Calculated properties

## single W adatom on the Mo(110) surface whose outermost layer is one-quarter Cr
GGA-PBEsol results
remark: the added element's arrangement is assumed
distance to the nearest Cr atom (at its lowest site): 2.24 Å
height above the clean surface's outermost atom (at its lowest site): 1.64 Å
Bader charge (at its lowest site): -0.21 e
magnitude of its Hirshfeld spin moment (at its lowest site): 0.00 μB